Simulation summary

Within GGA-PBEsol, a S atom occupying a N lattice site (S_N) in Hf6NO [P-31c] (1 in 4) is found to have a substitution energy E_sub of 1.6 eV. Within GGA-PBEsol, P substituting for Ge (site 2 of 9) in Ge9Si5 [Cm] (1 in 27) is found to have a substitution energy E_sub of 0.5 eV. Within HSE, a Ge atom occupying an In lattice site (Ge_In) in InAgMg2Te4 [I-42m] (1 in 4) (remark: doubtful: it includes the strain energy of another functional's geometry) is found to have a substitution energy E_sub of 1.8 eV. Within GGA-PBEsol, Ge substituting for Ga in In3GaAs3Sb [R3m] (1 in 4) (remark: doubtful) is found to have a substitution energy E_sub of 0.8 eV. Within r²SCAN, a Cl atom occupying a S lattice site (Cl_S) (next to 1 Re and 2 W) in a sheet of ReWTaS6 (1 in 30) is found to have a substitution energy E_sub of 1.1 eV. A Ru atom occupying a Zn lattice site (Ru_Zn) in chalcopyrite zinc tin phosphide (1 in 8) was studied in GGA-PBEsol (remark: doubtful), where its substitution energy E_sub equals 1.1 eV. A Hf atom occupying a Pb lattice site (Hf_Pb) in tetragonal lead titanate (1 in 8) was studied in r2SCAN+rVV10, where its substitution energy E_sub equals -2.5 eV. An In atom occupying a Ge lattice site (In_Ge) (next to 4 Ge) in Ge3Si [Pmm2] (1 in 24) was studied in MS0 (remark: doubtful: it includes the strain energy of another functional's geometry), where its substitution energy E_sub equals 0.9 eV. Within optB88-vdW, Bi substituting for Se in TaPtSe2Te2 [P-3m1] (1 in 8) is found to have a substitution energy E_sub of 0.7 eV. A Ge atom occupying a C lattice site (Ge_C) (site 3 of 3) in Y4C5 [Pbam] (1 in 20) was studied in GGA-PBEsol, where its substitution energy E_sub equals 1.9 eV. A vanadium atom occupying a Bi lattice site (3-fold site) in laitakarite (Bi4Se3) (1 in 16) was studied in PET-OMat-S+D3(BJ) (machine-learned potential), where its substitution energy E_sub equals 1.9 eV. P substituting for Se (5-fold site) in RbSnSe2S [P-1] (1 in 12) was studied in HSE (remark: doubtful: it includes the strain energy of another functional's geometry), where its substitution energy E_sub equals 1.3 eV. An Ir atom occupying a vanadium lattice site (Ir_V) in A15 CoV3 (1 in 24) was studied in PET-OMat-S (machine-learned potential), where its substitution energy E_sub equals -0.9 eV. Within MS1, S substituting for N in ThCdNAs [R-3m] (1 in 8) (remark: doubtful: it includes the strain energy of another functional's geometry) is found to have a substitution energy E_sub of 0.4 eV. Bi substituting for Te (next to 4 Hg) in CdHg4Se2Te3 [F222] (1 in 9) was studied in GGA-PBEsol, where its substitution energy E_sub equals 1.2 eV. A Sn atom occupying a P lattice site (Sn_P) (4-fold site) in LiP (lithium monophosphide) [P21/c] (1 in 32) was studied in SevenNet-l3i5 (machine-learned potential), where its substitution energy E_sub equals 1.0 eV.